First-principles data

RPBE predicts that the Σ9 (221) symmetric tilt grain boundary about the [1-10] axis in fcc Au (bicrystal model of 76 sites under tension normal to the boundary plane, in-plane strain held at zero, 0 K, min. width 5.8 Å, boundary-to-boundary distance 13 Å, 450 eV basis cutoff) (remark: not checked against measurements; usually a few % past an instability) has an ideal tensile strength (maximum normal stress) of 5.7 GPa.
RPBE gives AlP (space group F-43m) (in tension along [110], other stresses relaxed) (remark: the same calculation in r2SCAN missed its lab check) a theoretical tensile strength, taken at the first true-stress peak of 16.5 GPa.
r2SCAN meta-GGA gives AlAs (aluminium arsenide) (space group #216) (under uniaxial tension along [210], all other stress components relaxed) (remark: this method missed its lab check) a theoretical tensile strength, taken at the first true-stress peak of 17.0 GPa and an ideal strength to Young's modulus ratio of 0.167.
r2SCAN meta-GGA gives LiF (lithium fluoride) (space group #225) (under uniaxial tension along [110], all other stress components relaxed) (remark: this method missed its lab check; in r2SCAN an instability sets in before the peak) a theoretical tensile strength, taken at the first true-stress peak of 14.8 GPa and an ideal strength to Young's modulus ratio of 0.099.
r2SCAN meta-GGA gives IrO$_2$ (iridium dioxide) (space group #136) (rutile-type, tension parallel to [110] (other stress components fully relaxed)) (remark: this method missed its lab check; in r2SCAN an instability sets in before the peak) a theoretical tensile strength, taken at the first true-stress peak of 39.0 GPa and an ideal strength to Young's modulus ratio of 0.083.